Simulation summary

Compound  Space group  Method  Electron effective mass m* [m0]
Bi1 Cu1 O3  Pnma, no. 62  r2SCAN  2.10